Computed values

Q: What does r2SCAN give for the (010) PtTm2 surface (Pnma)?
A: The workfunction is 3.26 eV.